{"compound": "HKO2Se", "space_group": "P2_1/m", "method": "SevenNet-0 (machine-learned potential)", "volume [Å3/atom]": 18.1}
{"compound": "AlZn4", "space_group": "Cmmm", "method": "r2SCAN", "volume [Å3/atom]": 16.2}
{"compound": "SiTi3Zn2Zr3", "space_group": "P-62m", "method": "r2SCAN+SOC", "volume [Å3/atom]": 18.1}
{"compound": "Se2Te", "space_group": "C2", "system": "-1.6% strain applied along the [010] axis", "method": "optB86b-vdW", "remark": "doubtful: it relaxed to a cell whose proportions differ from the given one's by over 8%", "volume [Å3/atom]": 27.2}
{"compound": "P2RuSc6", "space_group": "P-62m", "method": "r2SCAN+D3(BJ)-ATM", "volume [Å3/atom]": 19.0}
{"compound": "Ba2CrSbO6", "space_group": "Fm-3m", "system": "+1.5% biaxial strain in the (111) plane", "method": "r2SCAN", "volume [Å3/atom]": 13.4}
{"compound": "Al2CuSiSr", "space_group": "C2", "method": "r2SCAN+D3(BJ)-ATM", "volume [Å3/atom]": 19.1}
{"compound": "LaO4Sr3", "space_group": "C2/m", "method": "HSE06", "volume [Å3/atom]": 17.0}